Simulation summary

## Na₃Sr₃As₂Sb (space group P6̄2m)
TASK results
computed band gap: 2.23 eV

## MgCd2ZnSe4 (space group P3m1)
DFT (PBEsol) results
formation energy: -0.74 eV per atom

## Sr₂PtI (space group P2₁/m), neutral V(Sr) defect (7-fold site), 32-atom cell, μi = μi(pure element)
PET-MAD-S 1.6 (machine-learned potential) results
formation energy: 1.62 eV

## ordered NiBr₁.₂₅Cl₀.₇₅ (space group P1)
r²SCAN+rVV10 results
density: 4.578 g/cm³
mean distance to the nearest neighbour: 2.250 Å
lattice constant a: 6.792 Å
lattice constant b: 6.896 Å
lattice constant c: 7.210 Å
mean distance from Cl to its 2 nearest neighbours: 2.194 Å

## V₃Mo (space group Cmcm), (001) facet, 8.6 Å thick film
PET-OMat-S (machine-learned potential) results
surface energy: 2.45 J/m²

## Ca₃Pt₂Rh₂Ge₄ (space group C2/m), In(Ge) defect (3-fold site), 1 in every 12 substituted
DFT (PBEsol) results
density of states within about 0.4 eV of the Fermi level: 0.414 states/eV per atom

## Ti₃TaWC₅ (space group R3m), neutral V(Ta) defect, 40-atom cell, μi = μi(pure element)
r²SCAN+rVV10+SOC results
remark: doubtful: it includes the strain energy of another functional's geometry
formation energy: 6.62 eV

## monoclinic Ba₂BiSbO₆
DFT (PBEsol) results
onset of strong absorption (10 per μm): 2.735 eV
reflectance at 589 nm: 20.07 %
refractive index at 589 nm: 2.623
extinction coefficient at 589 nm: 0.000
refractive index at 193 nm: 2.136
extinction coefficient at 193 nm: 1.119